Simulation summary

formula, system, method, remark, result
"loss of one O atom from adsorbed HCO to the Ru(10-11) surface, leaving CH* and O*", -, RPBE//rev-vdW-DF2, not checked against measurements, ΔE of reaction with adsorbates at infinite separation -1.30 eV
clean (110) facet of Mo, "reaction [C5H4N]* + Hf(NMe2)4 → NMe2* + [C5H4N]Hf(NMe2)3* (Hf(NMe2)4 = tetrakis(dimethylamido)hafnium) at a full inhibitor layer of pyridine (bound by pyridine → C5H4N* + ½ H2; 4.6 per nm²), less one molecule per cell,, 1.54 nm² supercell", rev-vdW-DF2//r²SCAN+rVV10, not checked against measurements, reaction energy from the separated reactants to the adsorbed products -0.09 eV